First-principles data

With DFT-r2SCAN, we obtain for Au5 Mg6 Ni1 in Cmmm an ε″ (interband, 3 eV) of 4.2 and an ε″ (interband, 5 eV) of 2.6.